When a surface Ru atom (bonded to 2 H and 9 Ru, and to Si of the adsorbate; 0.1 Å above the adsorbate-free surface's top heavy atom; one of 2 alike) beside intact adsorbed SiF2 on Ru(0001) with 1 ML of H in fcc sites (0.99 nm⁻² coverage) is calculated with r2SCAN ΔSCF on r2SCAN+rVV10 geometries (remark: its lab check passed, but had no case like this; a bond of the surface opens), the Ru 3d5/2 core-level binding energy (CLBE, Fermi-level reference, aligned to one measured peak) is 279.77 eV, the Ru 3d5/2 CLS relative to the substrate component is -0.22 eV, the initial-state term of ΔE_B(Ru 3d5/2) relative to the substrate line is -0.31 eV and the relaxation contribution to the Ru 3d5/2 chemical shift with respect to the substrate peak is 0.09 eV.